Computed values

Within optB88-vdW//rev-vdW-DF2, the reaction CH3OH* → CH3* + OH* on Ru(0001) precovered with 1.3 (EtCp) per nm² (supercell area of 1.59 nm²) (remark: not checked against measurements) is found to have a reaction energy at infinite separation of the adsorbed species of -0.76 eV. The reaction GaMe3 → GaMe2* + Me* (GaMe3 = trimethylgallium) at a full inhibitor layer of (dimethylamino)trimethylsilane (bound by SiMe3(NMe2) → SiC5H14N* + ½ H2; 2.0 per nm²), less one molecule per cell, on clean Mo(110) surface (surface cell area 1.54 nm²) was studied in r2SCAN+rVV10 (remark: not checked against measurements), where its reaction energy from the separated reactants to the adsorbed products equals -2.88 eV.